First-principles data

* stepped Si(001)-2x1:H surface, SB steps, no rebonding at the edge, reaction SiCl2(g) + H* → SiHCl2* (insertion in a surface bond) at a surface Si atom at a step's edge, slab model with a 4.73 nm² lateral cell: r2SCAN+rVV10 product-state bond length of the newly formed Si–Si bond 2.36 Å, new Si-H bond length in the product 1.48 Å